According to harmonic transition-state theory on optB88-vdW//rev-vdW-DF2, HCOOH(a) → HCOO(a) + H(a) on Ru(101̄5) precovered with 0.6 p-cymene/nm² (1.69 nm² cell, cymene: p-cymene) (remark: the same calculation in rev-vdW-DF2 missed its lab check on clean surfaces' barriers; the search may have missed a lower arrangement of the layer; any barrier to entering the layer is left out) has a log10 of the reactive sticking probability at 300 °C, assuming no blocking by the layer of 0.0.
According to HSE06 ΔSCF, an O atom (bonded to 1 H at 0.99 Å and 2 Al at 1.77 to 1.99 Å; bonded to the added H; 4.1 Å into the amorphous Al2O3 from the interface) at an O vacancy with added H (charge +3; 3.4 Å into the amorphous Al2O3 from the interface) in a stack of amorphous Al2O3 on amorphous InGaZnO4 (remark: atoms' shifts narrowly missed their lab check; one small model of the interface; includes a wider rearrangement of the stack; atoms move off their sites; the passivant doesn't stay bonded at the defect) has an O 1s CLS vs. the same atom with the defect absent of 1.75 eV.
At the binary-encounter-Bethe (BEB) theory on G0W0 levels//ωB97X-D3(BJ) level, gaseous LaPhCl2 (name: dichloro(phenyl)lanthanum) (remark: not checked against measurements) shows a total electron impact ionisation cross-section at 10 eV of 0.283 Å², a total electron impact ionisation cross-section at 12 eV of 1.78 Å², a total electron impact ionisation cross-section at 15 eV of 5.64 Å², a total electron impact ionisation cross-section at 20 eV of 11.7 Å², a total electron impact ionisation cross-section at 30 eV of 19.7 Å² and a total electron impact ionisation cross-section at 50 eV of 25.8 Å².
According to HSE06 ΔSCF, an N atom (bonded to 4 Ga at 1.88 to 2.03 Å; 2.9 Å from the defect's centre; 3.2 Å into the GaN from the interface at the N face (000-1) of GaN) at interstitial H (charge +1; 5.2 Å into the GaN from the interface at the N face (000-1) of GaN) in a stack of GaN with Si₃N₄ films on its polar faces (remark: atoms' shifts narrowly missed their lab check; one small model of the interface) has a N 1s CLS vs. the same atom with the defect absent of 0.70 eV.
According to PBEsol on r2SCAN geometries, an iron-for-tungsten substitution (Fe_{W}) in tungsten disilicide (No. 139) (chemical-potential range limited by precipitation of the pure elements or by vacancies forming spontaneously, without other compounds as competing phases) (remark: not checked against measurements; may not be converged with the cell's size) has a defect formation energy of dissolved Fe, W-rich chemical potentials, bulk Fe reference of 0.97 eV and a defect formation energy of dissolved Fe, Si-rich chemical potentials, bulk Fe reference of -0.37 eV.
According to HSE06 on r2SCAN geometries, an O atom (bonded to 3 Ga at 1.81 to 1.93 Å) in amorphous ternary oxide containing indium and gallium in a mole ratio of 1 to 5 (defect-free, melt-quenched sample 5) (remark: such values missed their lab check; a learned potential made the glass) has an electric quadrupole coupling constant C_Q of the O-17 nucleus of 4.14 MHz.
At the r2SCAN+rVV10 level, SiMe3Cl adsorbed on Ge(110), with one H on each top Ge atom (molecular adsorption, coverage 0.74 nm⁻²) (remark: not checked against measurements) shows an adsorption energy (negative if bound) of -0.30 eV.
According to r2SCAN+rVV10, an O atom (bonded to C, and to Zn of the surface) of intact adsorbed HCOOH on bare wurtzite ZnO(101̄0) surface (adsorbed at an areal density of 0.75/nm²) (remark: at best metastable, as a reacted form is lower) has a bond distance R(O–C) of 1.31 Å, an adsorbate–surface O–Zn bond length of 1.97 Å and a z − z(top heavy atom of the adsorbate-free surface) of 1.4 Å.